scalar-relativistic LDA run on Ne–Bi pair (neutral atoms, isolated), lowest electronic state found, relative to the separate atoms (remark: not checked against measurements) finished: energy relative to the separated atoms at R = 0.6 Å = 717.6 eV, energy relative to the separated atoms at R = 0.7 Å = 425.7 eV, energy relative to the separated atoms at R = 0.8 Å = 265.3 eV
RPBE//rev-vdW-DF2 run on zirconium diphosphide (ZrP2) (Pnma) (remark: not checked against measurements) finished: harmonic formation enthalpy at 298 K relative to solid Zr and black P = -0.984 eV atom⁻¹
r2SCAN run on amorphous oxide of In and Zn in the atomic ratio 1:5, In atom (bonded to 5 O at 2.07 to 2.15 Å), defect-free, quenched sample 2 (remark: such values missed their lab check, which had only other elements; a learned potential made the glass) finished: C_Q(¹¹⁵In) = 120 MHz, EFG asymmetry parameter η = 0.58
HSE06 ΔSCF on r2SCAN+rVV10 geometries run on H-terminated Si(100)-(2×1) (one H per dimer atom), C atom (in CH3Zn; bonded to 3 H and Zn) of reacted ZnMe2 (split into CH3Zn (on Si) and CH3 (on Si)), coverage 0.85 per nm² (remark: not checked against measurements; other products may be lower; a charge-transfer final state, so the main line may lie higher) finished: core-level C 1s binding-energy shift (relative to C bonded to 3 H and Zn in gaseous ZnMe2) = -1.01 eV
r2SCAN+rVV10 run on fluorinated (-111) facet of m-HfO2 carrying 18.3 F per square nanometre, ligand transfer F* + Ga(NMe2)3 → NMe2* + GaF(NMe2)2, which hands NMe2 to a top Hf atom (originally bonded to 5 F and 3 O), 1.31 nm² cell (remark: the starting site has a lower form; the surface is metastable, as it has a lower form) finished: Bader charge on the reacting Hf atom in the transition state = 2.74 e, Bader charge on the reacting F atom in the transition state = -0.75 e, Bader charge on the reacting Ga atom in the transition state = 1.70 e, Bader charge on the reacting N atom in the transition state = -1.25 e
PBEsol run on TiP2 (Pnma), r2SCAN structure, axes b < a < c finished: ballistic-limit conductance per cross-sectional area, current crossing the (111) plane = 0.226 ×10¹⁵ S/m²
LAK on r2SCAN geometries run on low-density non-crystalline InGaZnO4 (mass density 4.75 g/cm³), O atom (bonded to 1 In and 2 Ga; 2.99 Å from the defect) at an O vacancy (charge 0; the missing O was bonded to 1 In and 2 Ga; nearest metals In at 1.6 Å, Ga at 1.6 Å, Ga at 2.5 Å, Ga at 3.3 Å and Ga at 3.6 Å) (remark: such values missed their lab check; a learned potential made the glass; includes a lasting rearrangement of the glass; the sign means little, as η is near 1) finished: ¹⁷O quadrupolar coupling constant C_Q = 4.83 MHz
rev-vdW-DF2 run on Pt(MeCp)(CH3)2 adsorbed on Pt(111) finished: sum of net atomic Bader charges over the adsorbate = 0.35 e, work function change upon adsorption at one adsorbate per 1.29 nm² = -1.22 eV, highest unscaled harmonic adsorbate frequency ω_max = 3038 1/cm
r2SCAN run on Re at the coincidence interface of Mo(110) with O-terminated α-quartz SiO2(0001), one solute atom per 1.19 nm², matched at 17:6 surface cells, rotated by 4.7°, SiO2 strained by -0.9% and -4.3% (remark: not checked against measurements; an idealized interface, with no sites tried inside the SiO2; the partner has distorted) finished: minimum segregation energy over all sites, relative to a substitutional site in bulk Mo (negative if bound) = -0.13 eV
HSE06 on r2SCAN+rVV10 geometries run on Sc-substituted m-phase Hf0.5Zr0.5O2 (P21/c) with a Sc cation fraction of 6.25% and a compensating O-vacancy fraction of 1.56%, clamped to the polar phase's (001) plane at -1% biaxial strain, in its own lowest orientation, one quasi-random Hf15Zr15Sc2O63 cell (remark: not checked against measurements) finished: ΔE relative to the polar Pca2_1 film = -51.5 meV per formula unit
ωB97M(2)//PBE0-D3(BJ) run on gas-phase reaction In(NH2) → In + NH2 (remark: not checked against measurements; spin-orbit coupling is treated only roughly) finished: DH_298 (bond dissociation enthalpy) = 303.1 kJ mol⁻¹
r2SCAN+rVV10//rev-vdW-DF2 run on reaction 1/2 [RuCl2(CO)3]2(g) + 1/3 B2H6(g) → Ru(s) + 2/3 BCl3(g) + 3 CO(g) + H2(g) (remark: this method missed its lab check, putting depositions too far uphill) finished: reaction energy (electronic) = 2.59 eV, reaction Gibbs energy at 200 °C with all gaseous species at partial pressures of 1 bar = -0.31 eV, reaction Gibbs energy at 300 °C with all gaseous species at partial pressures of 1 bar = -0.84 eV, reaction Gibbs energy at 400 °C with all gaseous species at partial pressures of 1 bar = -1.37 eV
transition-state theory on ωB97M-V//r2SCAN+rVV10 run on hydroxylated m-ZrO2(-111) with 4.5 bridging OH/nm², reaction O-H* + Hf(NMe2)4 → O-Hf(NMe2)3* + HNMe2 (Hf(NMe2)4 = tetrakis(dimethylamido)hafnium), 1.33 nm² cell, gas at 10 Pa (remark: r2SCAN+rVV10 missed its lab check on sticking probabilities) finished: log10 of the rate constant of the reverse reaction in s⁻¹ at 250 °C = 5.8, log10 of the reactive sticking probability at 250 °C = 0.0
HISS run on O-deficient site (V_O) with added H close to the a-Al2O3/a-InGa3Zn2O8 interface, 1.1 Å into the amorphous InGa3Zn2O8 from interface 1 (remark: one site in one model; a lower structure may be missing; the passivant doesn't stay bonded at the defect; includes a wider rearrangement of the stack; not checked against measurements) finished: hydrogen binding energy (positive when bound, relative to the free atom) for a charge-conserving reaction at q = +2 = 1.67 eV
HSE06+rVV10 on r2SCAN+rVV10 geometries run on one Ir atom on free-standing monolayer 1H-MoS2 with two neighbouring empty S columns (remark: not checked against measurements; a trap on the path costs more to leave; assumes that the spin changes freely; leaving the opening costs more) finished: penetration barrier through the sheet from the landing site = 0.51 eV
a mean-field microkinetic model on rev-vdW-DF2 (worse than guessing on published processes) run on thermal ALD of Mo on Mo(111) from MoO2Cl2, then N2H4, doses: 10 Pa for 2 s then 100 Pa for 10 s, with 5 s purges (remark: this model missed its lab check; saturation is unsure, as dense layers rebuild the surface; no growth of Mo, with solid MoN favoured; that may be false, as this functional puts deposition too far uphill) finished: net Mo atom uptake per ALD cycle at 100 °C = 0.00 atoms/nm², net Mo atom uptake per ALD cycle at 200 °C = 0.00 atoms/nm²
r2SCAN+rVV10 run on clean Cu(110) surface after uptake of 2.8 Cl atoms/nm², 0.72 nm² cell finished: Q_Bader (mean, before modification) of surface Cu that ends up bonded to 1 added Cl = 0.00 e, mean QTAIM (Bader) atomic charge of surface Cu in the modified surface, 1 added Cl attached = 0.22 e, mean d(Cu–Cu) of intact back bonds, pre-modification, surface Cu receiving 1 added Cl = 2.474 Å, dbb(Cu–Cu), mean over intact back bonds, after modification, surface Cu bonded to 1 added Cl = 2.516 Å
HSE06 run on Si2N2O (Cmc21), vacancy of N, charge -2, spin 1/2, about C1 symmetry, nucleus: Si with 1 O at 1.63 Å and 3 N at 1.72 to 1.74 Å, 5.13 Å from the atom with the most spin (remark: the isotropic part lacks core polarization) finished: eigenvalue of A(²⁹Si) closest to zero = -40.3 MHz, median-magnitude eigenvalue of A(²⁹Si) = -40.3 MHz, ²⁹Si HF tensor principal value Aii (largest in magnitude) = -45.5 MHz
ωB97X-D3(BJ) run on gaseous SiCp⁺, singlet, cation of: (cyclopentadienyl)silicon finished: charge on the Si atom from Hirshfeld population analysis (HPA) = 0.47 e, Cp ligand charge (Hirshfeld) = 0.54 e
r2SCAN with half a core hole run on amorphous indium gallium zinc oxide with an atomic ratio of In:Ga:Zn = 1:3:6, O atom (neighbours Ga at 1.76 Å (which has 3 O), In at 2.08 Å (5 O), Zn at 2.11 Å (4 O); 3.23 Å from the defect) at an O vacancy (charge +2; the missing O was bonded to 2 Ga and 2 Zn; nearest metals Zn at 2.4 Å, Ga at 2.4 Å, Zn at 2.5 Å, Ga at 3.0 Å and Zn at 3.1 Å) (remark: such values missed their lab check; a learned potential made the glass) finished: O K-edge XANES onset shift (same atom, with defect minus without) = -0.26 eV, O K-edge NEXAFS centroid shift referenced to the same atom without the defect = -0.10 eV
RPBE//r2SCAN+rVV10 run on a-SiO2 with 4.1 OH/nm², reaction O-SiH2(NEt2)* → O-SiH2(NHEt)* + CH2=CH2 (alkene elimination; following O-H* + SiH2(NEt2)2 → O-SiH2(NEt2)* + HNEt2; the grafted Si is bonded to one O of the surface), 1.45 nm² cell (remark: not checked against measurements; one patch of a glass that a learned potential made) finished: reaction energy with products at infinite separation = 0.36 eV, reaction energy to infinitely separated products (best site among those sampled) = 0.37 eV, E_rxn, adsorbed final state, no desorption = 0.59 eV, E_des (product) = -0.23 eV
ωB97M-V//ωB97X-D3(BJ) run on gas-phase dissociation C2HF3⁺ → CF2=CH⁺ + F, parent molecule: trifluoroethylene (remark: not checked against measurements; a ground state's spin is unsure) finished: dissociation energy D_0 = 5.47 eV
RPBE//r2SCAN+rVV10 run on HfF4(100), reaction Hf* + PMe3(g) → Hf(PMe3)* at a top Hf atom (originally bonded to 6 F), 1.52 nm² cell (remark: not checked against measurements) finished: ΔE_uptake of the ligand = -0.67 eV
r2SCAN run on Σ21 (111) twist grain boundary in diamond-cubic C (remark: not checked against measurements; the cut leaves faces that lie above the crystal's plain ones) finished: work of separation into two free surfaces = 7.02 J m-2
HSE06 run on isolated P adatom on an unsupported hBN monolayer (remark: lacks dispersion, which matters here; such sites, shapes and spins missed their lab check) finished: shortest P–N bond length, charge state 0 = 4.08 Å, Bader charge of P for the defect in charge state 0 = 0.01 e
r2SCAN+rVV10 run on clean NiO(100), reaction Ni(acac)2* + 2 H* (on O) → Ni vacancy holding 2 H + Ni(acac)2(g) at a top Ni atom (originally bonded to 5 O), 1.38 nm² cell (remark: not checked against measurements; another spin state is close in energy; crowded by its periodic images) finished: etch product desorption energy = 2.84 eV
scalar-relativistic LDA run on Na–Bi pair (neutral atoms, isolated), lowest electronic state found, relative to the separate atoms (remark: not checked against measurements) finished: energy relative to the separated atoms at R = 0.6 Å = 778.6 eV, energy relative to the separated atoms at R = 0.7 Å = 466.0 eV, energy relative to the separated atoms at R = 0.8 Å = 293.0 eV
rev-vdW-DF2 run on SiH3SiH2SiH2* dissociation into SiH3SiH2* + SiH2* on ScSi(010) with a mixed Sc/Si termination (c < a < b) (remark: not checked against measurements; the program warned about an electronic state) finished: reaction energy E_rxn, non-interacting separate adsorbates = -0.50 eV
r2SCAN+rVV10 with PBEsol's Born charges and ε∞ run on rutile TiO2 with 1 Ge for Ti in 8 formula units, (101) film clamped to the lattice of IrO2, space group P-1, the ideal rutile cell's axes, single domain at 0 K and fixed strain (remark: this method missed its lab check; undoped rutile TiO2 comes out much too soft) finished: relative permittivity normal to the film between −1 and +1 MV/cm = 145, P_ind normal to the film (E = 1 MV/cm) = 12.76 μC/cm², volumetric energy storage density (ESD) at 1 MV/cm applied across the film thickness = 6.36 J/cm³
ωB97M-V/SMD//B3LYP-D4 run on aqueous cleavage of the Si-H bond of Si(BH3⁻)(SiH3)(OH)-H (a cluster model of silicon with boron) by HF, 3 further explicit waters, etchant at 1 mol/L, associative path (remark: this method missed its lab check; the change with temperature is unreliable) finished: Gibbs energy of activation at 80 °C taken as the largest increase from the reactants or any preceding minimum = 119.2 kJ mol⁻¹, base-10 logarithm of the per-bond Eyring rate in s⁻¹ at 80 °C and an etchant concentration of 1 mol L⁻¹ = -4.8
r2SCAN ΔSCF on r2SCAN+rVV10 geometries run on surface-hydroxylated (0001) α-Al2O3 (areal density of bridging OH = 15.3 nm⁻²), surface O atom (bonded to H and 2 Al, and to Ga of the adsorbate; donating 2 H bonds to O; level with the adsorbate-free surface's top heavy atom) beside intact adsorbed GaMe, coverage 0.73 per nm² (remark: its lab check passed, but had no case like this) finished: O 1s BE (vs. E_vac of the adsorbate-free surface, one-point calibration to experiment) = 535.76 eV, XPS chemical shift of O 1s from the substrate component = 1.52 eV, O 1s CLS in the initial-state approximation, relative to the substrate peak = 1.22 eV, final-state (screening) contribution to the O 1s binding energy shift from the substrate line = 0.30 eV
r2SCAN+rVV10 run on polar tetragonal (P4mm) BaTiO3(001) slab between the (001) faces of two short-circuited gold electrodes, 17 cation planes thick, ending in TiO2, fcc Au strained to fit the film, abrupt single-domain model, at the interface that the polarization points toward (remark: not checked against measurements) finished: areal number density of film Ti to electrode Au contacts = 25.4 per nm², minimum Ti(film)–Au(electrode) interatomic distance d_min = 3.22 Å, average Ti(film)–Au(electrode) contact distance = 3.22 Å